Q: What does DFT (PBEsol) give for tetragonal ordered Zr0.75Hf0.25O2 (P-4m2)?
A: The mean atomic volume is 11 A^3/atom.